DFT results

formula  case  theory  remark  result
amorphous Ga-Zn oxide (Ga:Zn = 5:1)  Ga atom (bonded to 4 O at 1.84 to 1.90 Å) (the higher in coupling of 2 such), defect-free, quenched sample 7  DFT (r2SCAN)  such values missed their lab check; a learned potential made the glass; the sign means little, as η is near 1  C_Q (e²qQ/h) of ⁷¹Ga 17.5 MHz; asymmetry parameter η of the electric field gradient tensor 0.94
amorphous InGaO_x (In/Ga = 2/1)  Ga atom (bonded to 5 O; 2.84 Å from the defect) at interstitial H (charge +1; as a hydroxyl; nearest metals Ga at 2.2 Å, Ga at 2.5 Å, In at 2.7 Å, In at 2.8 Å and Ga at 2.8 Å)  LAK on r2SCAN geometries  such values missed their lab check; a learned potential made the glass  C_Q (e²qQ/h) of ⁷¹Ga -24.5 MHz
amorphous In-Ga-Zn oxide (In:Ga:Zn = 1:2:1)  Ga atom (bonded to 4 O at 1.81 to 1.93 Å), defect-free, quenched sample 7  DFT (r2SCAN)  such values missed their lab check; a learned potential made the glass  C_Q (e²qQ/h) of ⁷¹Ga 19.0 MHz; asymmetry parameter η of the electric field gradient tensor 0.46
amorphous InGaO_x (In/Ga = 1/5)  Ga atom (bonded to 4 O; 3.52 Å from the defect) at an O vacancy holding two H (charge +2; as one H on metal and a hydroxyl; the missing O was bonded to 3 Ga; nearest metals Ga at 1.9 Å, Ga at 1.9 Å, Ga at 3.1 Å, Ga at 3.8 Å and Ga at 3.9 Å)  LAK on r2SCAN geometries  such values missed their lab check; a learned potential made the glass; the sign means little, as η is near 1  C_Q (e²qQ/h) of ⁷¹Ga -18.8 MHz
a-In–Ga–Zn–O with cation ratio In:Ga:Zn = 3:1:1  Ga atom (bonded to 4 O at 1.80 to 1.92 Å), sample 7, generated by quenching, no defect introduced  HSE06 on r2SCAN geometries  such values missed their lab check; a learned potential made the glass  C_Q (e²qQ/h) of ⁷¹Ga 25.0 MHz
a-In–Ga–Zn–O with cation ratio In:Ga:Zn = 1:3:6  Ga atom (neighbours O at 1.83, 1.83, 1.85 and 1.93 Å; nearest metal Ga at 3.01 Å; 2.48 Å from the defect) at interstitial H (charge +1; as a hydroxyl; nearest metals Ga at 2.4 Å, Ga at 2.5 Å, Zn at 2.8 Å, In at 3.4 Å and Zn at 3.5 Å)  HSE06 on r2SCAN geometries  such values missed their lab check; a learned potential made the glass  C_Q (e²qQ/h) of ⁷¹Ga 19.8 MHz; asymmetry parameter η of the electric field gradient tensor 0.57
amorphous GaZnO_x (Ga/Zn = 1/1)  Ga atom (bonded to 4 O at 1.78 to 1.89 Å), sample 8, generated by quenching, no defect introduced  HSE06 on r2SCAN geometries  such values missed their lab check; a learned potential made the glass  C_Q (e²qQ/h) of ⁷¹Ga -18.2 MHz
amorphous In-Ga-Zn oxide (In:Ga:Zn = 2:1:3)  Ga atom (bonded to 4 O; 3.24 Å from the defect) at interstitial H (charge +1; as a hydroxyl; nearest metals In at 2.7 Å, In at 2.8 Å, Zn at 2.8 Å, Zn at 2.8 Å and Ga at 3.1 Å)  HSE06 on r2SCAN geometries  such values missed their lab check; a learned potential made the glass; includes a lasting rearrangement of the glass  C_Q (e²qQ/h) of ⁷¹Ga -16.9 MHz
a-In–Ga–Zn–O with cation ratio In:Ga:Zn = 1:4:1  Ga atom (bonded to 4 O; to 5 O without the defect; 3.75 Å from the defect) at an O vacancy (charge 0; the missing O was bonded to 2 Ga and 1 Zn; nearest metals Ga at 1.5 Å, Ga at 1.6 Å, Zn at 2.7 Å, Ga at 3.0 Å and Ga at 3.5 Å)  HSE06 on r2SCAN geometries  such values missed their lab check; a learned potential made the glass  C_Q (e²qQ/h) of ⁷¹Ga 21.3 MHz
amorphous GaZnO_x (Ga/Zn = 2/1)  Ga atom (bonded to 5 O; 2.58 Å from the defect) at interstitial H (charge -1; as a hydroxyl; nearest metals Ga at 2.4 Å, Ga at 2.6 Å, Ga at 2.8 Å, Ga at 2.9 Å and Ga at 3.1 Å)  DFT (r2SCAN)  such values missed their lab check; a learned potential made the glass; metals trap two of the electrons  C_Q (e²qQ/h) of ⁷¹Ga -16.4 MHz; asymmetry parameter η of the electric field gradient tensor 0.32
a-In–Ga–Zn–O with cation ratio In:Ga:Zn = 2:1:1  Ga atom (bonded to 4 O at 1.83 to 1.92 Å), sample 8, generated by quenching, no defect introduced  HSE06 on r2SCAN geometries  such values missed their lab check; a learned potential made the glass  C_Q (e²qQ/h) of ⁷¹Ga 17.1 MHz
amorphous InGaO_x (In/Ga = 1/2)  Ga atom (with a share of the trapped electrons; neighbours O at 1.90, 1.91 and 1.92 Å; nearest metal In at 2.68 Å; 2.62 Å from the defect) at an O vacancy holding one H (charge -1; as H on metal; the missing O was bonded to 3 Ga; nearest metals Ga at 2.0 Å, Ga at 2.0 Å, Ga at 2.6 Å, In at 3.2 Å and Ga at 3.3 Å)  DFT (r2SCAN)  such values missed their lab check; a learned potential made the glass; metals trap two of the electrons, and in HSE06 such forms are almost never as stable as charge +1  C_Q (e²qQ/h) of ⁷¹Ga -11.8 MHz; asymmetry parameter η of the electric field gradient tensor 0.37
amorphous In-Ga oxide (In:Ga = 1:1)  Ga atom (bonded to 4 O; 3.93 Å from the defect) at an O vacancy holding two H (charge 0; as two H on metals; the missing O was bonded to 2 In and 2 Ga; nearest metals Ga at 2.2 Å, Ga at 2.2 Å, In at 2.3 Å, In at 2.8 Å and In at 3.4 Å)  HSE06 on r2SCAN geometries  such values missed their lab check; a learned potential made the glass  C_Q (e²qQ/h) of ⁷¹Ga 10.4 MHz
a-In–Ga–Zn–O with cation ratio In:Ga:Zn = 3:2:1  Ga atom (bonded to 5 O; to 4 O without the defect; 2.98 Å from the defect) at interstitial H (charge -1; as a hydroxyl; nearest metals Ga at 2.4 Å, In at 2.7 Å, Ga at 2.8 Å, Ga at 3.0 Å and Ga at 3.0 Å)  LAK on r2SCAN geometries  such values missed their lab check; a learned potential made the glass; metals trap two of the electrons, and in HSE06 such forms are almost never as stable as charge +1  C_Q (e²qQ/h) of ⁷¹Ga 12.1 MHz
a-In–Ga–Zn–O with cation ratio In:Ga:Zn = 10:1:1  Ga atom (bonded to 4 O at 1.82 to 1.88 Å), sample 6, generated by quenching, no defect introduced  HSE06 on r2SCAN geometries  such values missed their lab check; a learned potential made the glass  C_Q (e²qQ/h) of ⁷¹Ga 12.4 MHz
amorphous GaZnO_x (Ga/Zn = 1/5)  Ga atom (bonded to 4 O; 2.95 Å from the defect) at interstitial H (charge -1; as H on metal; nearest metals Zn at 1.6 Å, Zn at 1.7 Å, Zn at 2.5 Å, Zn at 3.0 Å and Ga at 3.0 Å)  LAK on r2SCAN geometries  such values missed their lab check; a learned potential made the glass; usually not the lowest form at this charge; includes a lasting rearrangement of the glass  C_Q (e²qQ/h) of ⁷¹Ga 10.1 MHz
a-In–Ga–Zn–O with cation ratio In:Ga:Zn = 4:1:1  Ga atom (bonded to 5 O at 1.86 to 1.98 Å), sample 7, generated by quenching, no defect introduced  DFT (r2SCAN)  such values missed their lab check; a learned potential made the glass  C_Q (e²qQ/h) of ⁷¹Ga 10.6 MHz; asymmetry parameter η of the electric field gradient tensor 0.61
a-In–Ga–Zn–O with cation ratio In:Ga:Zn = 2:3:1  Ga atom (bonded to 4 O; 3.50 Å from the defect) at an O vacancy (charge 0; the missing O was bonded to 2 In, 1 Ga and 1 Zn; nearest metals In at 1.9 Å, Ga at 2.2 Å, Zn at 2.4 Å, In at 2.8 Å and Ga at 3.5 Å)  DFT (r2SCAN)  such values missed their lab check; a learned potential made the glass  C_Q (e²qQ/h) of ⁷¹Ga 13.7 MHz; asymmetry parameter η of the electric field gradient tensor 0.58
non-crystalline InGaZnO4 formed by cooling at 3 kelvin per picosecond  Ga atom (bonded to 4 O; 2.42 Å from the defect) at interstitial H (charge -1; as a hydroxyl; nearest metals Ga at 2.4 Å, Ga at 2.4 Å, Zn at 2.6 Å, Ga at 3.2 Å and Ga at 3.3 Å)  LAK on r2SCAN geometries  such values missed their lab check; a learned potential made the glass; it may ionize in a larger cell; metals trap two of the electrons, and in HSE06 such forms are almost never as stable as charge +1; the sign means little, as η is near 1  C_Q (e²qQ/h) of ⁷¹Ga 15.9 MHz
amorphous GaZnO_x (Ga/Zn = 1/2)  Ga atom (bonded to 4 O; to 5 O without the defect; 1.90 Å from the defect) at an O vacancy (charge 0; the missing O was bonded to 2 Ga and 2 Zn; nearest metals Ga at 1.5 Å, Zn at 1.5 Å, Ga at 1.9 Å, Zn at 2.9 Å and Ga at 3.5 Å)  DFT (r2SCAN)  such values missed their lab check; a learned potential made the glass  C_Q (e²qQ/h) of ⁷¹Ga -14.0 MHz; asymmetry parameter η of the electric field gradient tensor 0.52
a-In–Ga–Zn–O with cation ratio In:Ga:Zn = 2:1:2  Ga atom (bonded to 4 O at 1.80 to 1.89 Å) (the 2nd highest in coupling of 3 such), sample 6, generated by quenching, no defect introduced  DFT (r2SCAN)  such values missed their lab check; a learned potential made the glass; the sign means little, as η is near 1  C_Q (e²qQ/h) of ⁷¹Ga 15.5 MHz; asymmetry parameter η of the electric field gradient tensor 0.97
amorphous In-Ga-Zn oxide (In:Ga:Zn = 1:3:2)  Ga atom (with a share of the trapped electrons; neighbours O at 1.84, 1.89 and 1.90 Å; nearest metal Ga at 2.50 Å; 1.58 Å from the defect) at an O vacancy with one H 2.2 Å away (charge -1; as H on metal; the missing O was bonded to 3 Ga; the metals nearest to the vacant site are Ga at 1.6 Å, Ga at 1.6 Å, Ga at 2.5 Å, Ga at 3.2 Å and Ga at 3.3 Å)  HSE06 on r2SCAN geometries  such values missed their lab check; a learned potential made the glass; metals trap two of the electrons, and in HSE06 such forms are almost never as stable as charge +1; the sign means little, as η is near 1  C_Q (e²qQ/h) of ⁷¹Ga 18.4 MHz; asymmetry parameter η of the electric field gradient tensor 1